optB88-vdW//rev-vdW-DF2 gives loss of a C atom from CCCCC* to the Al/Sc-terminated Al₃Sc(111) surface, leaving CCCC* + C* (remark: not checked against measurements; an adsorbed atom has sunk below the surface) a ΔE of reaction with adsorbates at infinite separation of -0.22 eV. optB88-vdW//rev-vdW-DF2 predicts that the reaction Ru(Me-amd)* + H* → Ru* + HMe-amd* on Ru(10-15) (HMe-amd: N,N'-dimethylacetamidine, Me-amd: N,N'-dimethylacetamidinate) (remark: this method puts whole depositions too far uphill) has a ΔE of reaction with adsorbates at infinite separation of 0.28 eV. RPBE//rev-vdW-DF2 predicts that N₂H₄* → NH₂NH* + H* on Cp-precovered Mo(110) (2.3 Cp/nm²) (in-plane cell area 1.75 nm²) (remark: not checked against measurements) has a ΔE of reaction with adsorbates at infinite separation of -1.27 eV. PBE0-D3(BJ) on r2SCAN+rVV10 geometries gives the reaction Si-O + H2O → Si-OH + H-O of one molecule with one Si-O bond in fluorosilicate glass (SiOF) with 7% F (modelled as Si36F8O68) (at one 1.62 Å bond picked as typical, with the attacked Si bonded to 4 O, and the leaving O to 2 Si at an angle of 135° to the bond) (remark: the same calculation in r2SCAN+rVV10 missed its lab check on reaction energies; the glass is a bond-switching model) a net reaction energy E_rxn (reference: molecule in vacuum and empty glass matrix, negative values favorable) of 0.46 eV. rev-vdW-DF2 gives scission of surface-bound CHCC into surface-bound CH and C2 on Ni(111) (remark: not checked against measurements) a ΔE of reaction with adsorbates at infinite separation of 0.22 eV. optB88-vdW//r2SCAN+rVV10 gives the reaction O-H* + HfCl4 → O-HfCl3* + HCl at a full inhibitor layer of trimethoxy(propyl)silane (bound by Si(nPr)(OMe)3 + H* → SiC5H13O2* + CH4O; 1.8 per nm²) on TiN(111) capped by 1 ML O in the next-layer N positions, with one in three O bearing H (A = 1.62 nm² per cell) (remark: not checked against measurements; other bonds change too; the separated products may be too high) a reaction energy from the separated reactants to the separated products of -0.64 eV. optB88-vdW//r2SCAN+rVV10 predicts that the reaction [C2H3O2]* + Hf(NMe2)4 → NMe2* + [C2H3O2]Hf(NMe2)3* (Hf(NMe2)4 = tetrakis(dimethylamido)hafnium) at a full inhibitor layer of acetic acid (bound by AcOH → C2H3O2* + ½ H2; 6.7 per nm²), less one molecule per cell, on bare Cu(111) slab (A = 1.48 nm² per cell) (remark: not checked against measurements) has an adsorbed-product state energy with respect to the isolated reactants of -0.93 eV. rev-vdW-DF2 predicts that SiI₂N(CH₃)₂* dissociation to N(CH₃)₂* and SiI₂* on the silicon-terminated (021) surface of C49-phase TiSi₂ (a < c < b setting) (remark: not checked against measurements; an adsorbate has partly split) has a ΔE of reaction with adsorbates at infinite separation of -0.25 eV. r2SCAN+rVV10 gives the reaction Ru(PhEt)(Et-chd) → Ru(PhEt)* + Et-chd (Ru(PhEt)(Et-chd) = (1-ethyl-1,4-cyclohexadiene)(ethylbenzene)ruthenium) at a full inhibitor layer of bis(dimethylamino)dimethylsilane (bound by SiMe2(NMe2)2 + H* → SiC4H12N* + C2H7N; 0.7 per nm²) on methylated amorphous SiO₂ as a model for SiOCH, with 2.8 Si–CH₃ nm⁻² and 1.4 OH nm⁻² (A = 1.45 nm² per cell) (remark: not checked against measurements; a spectator ligand has slipped on or left its metal; one patch of a glass that a learned potential made; the slab may have a lower form) a reaction energy from the separated reactants to the separated products of 3.29 eV. rev-vdW-DF2 gives the reaction Al(acac)I2* → Al(acac)I* + I* on Al/Co-terminated CoAl(110) (acac: acetylacetonate) (remark: this method puts whole depositions too far uphill; an adsorbate has partly split; a pose with a barely broken bond is lower) a ΔE of reaction with adsorbates at infinite separation of 0.06 eV. rev-vdW-DF2//r2SCAN+rVV10 gives the reaction SiHCl3 → SiHCl2* + Cl* (opening one of the surface's Si-Si bonds) on H-terminated Si(100)-(2×1), one H per surface dimer atom (A = 1.18 nm² per cell) (remark: not checked against measurements) an adsorbed-product state energy with respect to the isolated reactants of -0.06 eV. r2SCAN+rVV10 predicts that the reaction HfCp(NMe2)3 → C11H22HfN3* + H* (by C-H scission; HfCp(NMe2)3 = (cyclopentadienyl)tris(dimethylamido)hafnium) at a full inhibitor layer of N,N-dimethylaniline (bound by PhNMe2 → C8H10N* + ½ H2; 2.0 per nm²) on bare W(110) slab (A = 1.48 nm² per cell) (remark: not checked against measurements; a product has no bond to the surface, and might desorb) has an adsorbed-product state energy with respect to the isolated reactants of -0.06 eV. RPBE//rev-vdW-DF2 gives the surface dissociation step H₂(ad) → 2 H(ad) on iridium(111) with a pre-existing silicon coverage of 16.5 atoms per nm² (in-plane cell area 1.03 nm²) (remark: not checked against measurements; the surface itself rearranges; the layer has a lower arrangement that the search missed; the layer is metastable) a ΔE of reaction with adsorbates at infinite separation of -1.02 eV. PBE0-D3(BJ) on r2SCAN+rVV10 geometries predicts that the reaction Si-N + H2O → Si-OH + H-N of one molecule with one Si-N bond in hydrogenated amorphous silicon carbonitride (SiCN:H) with 39% H (modelled as Si36N22C28H54) (lowest found in a search over such bonds) (remark: the same calculation in r2SCAN+rVV10 missed its lab check on reaction energies; the glass is a bond-switching model) has a net reaction energy E_rxn (reference: molecule in vacuum and empty glass matrix, negative values favorable) of -1.64 eV. optB88-vdW//rev-vdW-DF2 gives the surface dissociation step AlH₂* + * → AlH* + H* on Al/Ir-terminated IrAl(110) (remark: this method puts whole depositions too far uphill; a bond is so stretched that an adsorbate may be little more than its pieces) a ΔE of reaction with adsorbates at infinite separation of -0.08 eV. optB88-vdW//rev-vdW-DF2 predicts that the reaction Si3H8* → SiH3SiH2SiH2* + H* on Si-terminated NbSi2(10-12) (remark: not checked against measurements) has a ΔE of reaction with adsorbates at infinite separation of -0.91 eV. optB88-vdW//rev-vdW-DF2 predicts that splitting of chemisorbed SiH₂I into adsorbed SiHI and a hydrogen adatom on Si-terminated WSi₂(112) with the tetragonal structure (remark: not checked against measurements) has a ΔE of reaction with adsorbates at infinite separation of -0.37 eV. rev-vdW-DF2 predicts that SiHCl₂* ⟶ SiCl₂* + H* at the Ni-terminated (100) facet of δ-phase Ni₂Si (lattice constants b < a < c) (remark: not checked against measurements) has a ΔE of reaction with adsorbates at infinite separation of 0.21 eV. rev-vdW-DF2 gives the reaction CCN* → CN* + C* on Si-terminated NiSi2(111) (remark: not checked against measurements) a ΔE of reaction with adsorbates at infinite separation of 1.17 eV. r2SCAN+rVV10//rev-vdW-DF2 gives H₂O(a) → OH(a) + H(a) on the Pt(111) facet (remark: not checked against measurements) a ΔE of reaction with adsorbates at infinite separation of 0.45 eV. rev-vdW-DF2 on r2SCAN+rVV10 geometries gives the reaction Si-OH + HF → Si-F + H2O of one molecule with one Si-OH bond in OH-containing amorphous SiO₂ (OH/Si molar ratio 1/6, cell composition Si₃₆O₇₅H₆) (single site chosen for low TS energy, bond length: 1.62 Å, attacked Si coordination: 4 O, leaving O coordination: 1 H + 1 Si, bond angle at that O: 118°) (remark: the same calculation in r2SCAN+rVV10 missed its lab check on reaction energies; the glass is a bond-switching model) an overall reaction energy from the separated molecule and glass to the reacted glass and gaseous by-product (negative if exothermic) of -0.26 eV. rev-vdW-DF2 gives the reaction SiHCl(a) → SiCl(a) + H(a) on IrSi(011), Si termination, b < a < c axis convention (remark: not checked against measurements) a ΔE of reaction with adsorbates at infinite separation of 0.06 eV. r2SCAN+rVV10//rev-vdW-DF2 predicts that the reaction Zr(CH3NCH2)* → Zr* + CH3NCH2* on Si-terminated ZrSi2(021) (axes c < a < b) (remark: this method puts whole depositions too far uphill) has a ΔE of reaction with adsorbates at infinite separation of 0.07 eV. rev-vdW-DF2//r2SCAN+rVV10 predicts that the reaction N-H* + N-AlMe(OiPr)* → (N)2Al(OiPr)* + CH4 (later ligand exchange; following N-H* + AlMe2(OiPr) → N-AlMe(OiPr)* + CH4; the grafted Al is bonded to one N and one NH2 of the surface) on AlN (101̄0) surface, NH₂:Al = 1:1 and H:N = 1:1 in the top layer, NH₂ on Al and H on N (A = 0.93 nm² per surface cell) (remark: not checked against measurements; may be largely strain) has a reaction energy ΔEr to the isolated products of 0.43 eV, a ΔEr to the adsorbed product state, prior to desorption of 0.26 eV and a product desorption energy of 0.16 eV.